* monoclinic Ba(BrO₃)₂·H₂O (C2/c): DFT (r2SCAN) B0 35 GPa
* CuAl2Cr3S8 (R3m): DFT (r2SCAN) calculated bandgap energy 1.33 eV